DFT results

| crystal | symmetry | case | functional | remark | result |
|---|---|---|---|---|---|
| Al₃NbMo₄ | P4/mmm | - | mBEEF | - | average volume per atom 15.5 A^3/atom |
| Ti₈Co₆PdPt | P2/m | - | GGA-PBEsol | doubtful | heat of formation -0.45 eV per atom |
| Ba2CuAgSb2 | P-6m2 | +2% uniaxial strain along [11-20] | N12 | - | strain energy 2.602 meV per atom; uniaxial normal stress (compression negative) 1.503 GPa |
| In₂Ga₃P₄Sb | Cm | uniaxial strain ε = -1.2% along [010] | PET-OMat-S (machine-learned potential) | - | strain energy 1.056 meV per atom; uniaxial normal stress (compression negative) -1.139 GPa |
| KC₂N₂I | C2/m | uniaxial strain ε = -1% along [010] | HSE | - | calculated minimum direct energy gap 6.023 eV |
| NbMoPt₆ | P4/mmm | (001) plane strained biaxially by -1% | LDA (VWN) | - | net magnetic moment μ 0.13 μB/atom |
| TaHf₅O₁₂ | C2/m | same cell size and shape as TaTi₅O₁₂ | r²SCAN | - | avg. NN distance rNN 1.961 angstrom; ⟨d⟩ from the Hf site to its 6 NNs 1.987 angstrom |
| C5FeO5 | C2/c | at 6 GPa | LDA | - | me* 4.67 mₑ |
| InGa₃Al₃As₇ | R3m | (0001) plane strained biaxially by -0.75% | r²SCAN+D4 | - | me* 0.08 mₑ |
| In2Ga3As2Sb3 | R3m | +1.6% biaxial strain in the (0001) plane, other dimensions held | GGA-PBEsol | - | strain energy 5.205 meV per atom; half-trace of the in-plane stress tensor (compression negative) 1.845 GPa |
| Mg₂ZrHfN₄ | P2/m | - | HSE | - | calculated minimum direct energy gap 2.114 eV |
| Ti₄CrS₄ | I4/m | same cell size and shape as V₄CrS₄ | r²SCAN | - | avg. NN distance rNN 2.382 angstrom; ⟨d⟩ from the Ti site to its 7 NNs 2.444 angstrom |